DFT results

rev-vdW-DF2 predicts that MoF surface species on an MoSi2(112) slab (tetragonal, Si-terminated) (remark: some starts fell apart, so it may be short-lived) has a shortest Mo-Si distance (adsorbate Mo, surface Si) of 2.49 Å, a shortest Mo-Mo bond length at the adsorbate/surface interface of 3.23 Å and a d_Mo–F of the adsorbed species of 1.89 Å.
rev-vdW-DF2 predicts that MoO2I surface species on a Mo3Si(110) slab with silicon termination has a shortest Mo-Si distance (adsorbate Mo, surface Si) of 2.46 Å, a shortest Mo-Mo bond length at the adsorbate/surface interface of 2.67 Å, a shortest I-Si distance (adsorbate I, surface Si) of 3.02 Å, a shortest I-Mo distance (adsorbate I, surface Mo) of 3.10 Å, a shortest O-Si distance (adsorbate O, surface Si) of 1.72 Å and a shortest O-Mo distance (adsorbate O, surface Mo) of 2.22 Å.
vdW-DF2 gives MoCl5 on the bare CoSi2(111) surface, terminated by a complete Si-Co-Si trilayer (coverage 0.91 × 10¹⁴ cm⁻², molecular state) (remark: at best metastable, as a reacted form is lower in r2SCAN+rVV10) a shortest adsorbate–surface Mo–Si distance of 2.55 Å.
rev-vdW-DF2 predicts that Mo((CH3)3CN)2(N(CH3)2)2 adsorbed on Si-terminated Mo5Si3(110) (remark: some starts fell apart, so it may be short-lived) has a shortest Mo-Si distance (adsorbate Mo, surface Si) of 2.60 Å, a shortest N-Si distance (adsorbate N, surface Si) of 1.94 Å, a maximum C–C bond distance in the adsorbate of 1.54 Å, a max. Mo-N bond length (adsorbate) of 2.27 Å and a max. C-N bond length (adsorbate) of 1.49 Å.
rev-vdW-DF2 gives MoO2Br2 on Si-precovered Mo(110) (10.7 Si/nm²) (cell cross-section 1.12 nm^2) (remark: an adsorbed state may be short-lived) a shortest Mo-Si distance (adsorbate Mo, surface Si) of 2.48 Å, a shortest Mo-Mo bond length at the adsorbate/surface interface of 3.05 Å, a shortest Br-Si distance (adsorbate Br, surface Si) of 2.33 Å, a shortest O-Si distance (adsorbate O, surface Si) of 1.63 Å, a shortest O-Mo distance (adsorbate O, surface Mo) of 2.23 Å and a max. Mo-Br bond length (adsorbate) of 2.86 Å.